Crystal & System & Functional & Remark & Quadrupole coupling C_Q of ¹⁷O [MHz] \\
\hline
InGaZnO$_{4}$ in a low-density amorphous state at 5.24 g/cm³ & O atom (bonded to 1 In, 1 Ga and 1 Zn; 3.66 Å from the defect) at interstitial H (charge -1; as a hydroxyl; nearest metals Ga at 2.6 Å, In at 2.7 Å, In at 2.7 Å, In at 2.9 Å and Zn at 3.0 Å) & LAK on r2SCAN geometries & such values missed their lab check; a learned potential made the glass; metals trap two of the electrons, and in HSE06 such forms are almost never as stable as charge +1; includes a lasting rearrangement of the glass & -5.10 \\